LiCsTeCl6 (P312, No. 149); DFT (PBEsol) (remark: without LO-TO splitting); highest phonon wavenumber at q = 0 (without LO–TO splitting) 304 cm^-1
SrPdRuGe2 (I-4m2), on the lattice of SrNiRuGe2; DFT (r2SCAN); basal-plane resistivity due to electron-phonon scattering at 300 K 22.57 micro-ohm cm; c-axis resistivity due to electron-phonon scattering at 300 K 12.28 micro-ohm cm; EPC constant λ 0.217; electron mean free path λ (300 K) 12.72 nm
Co3CrV2Ta6 (Immm, No. 71); MACE-MPA-0 (machine-learned potential); ΔEf -0.1 eV per atom
ScAl2N3 (Imm2); hybrid DFT (HSE06); average volume per atom 12 Å3/atom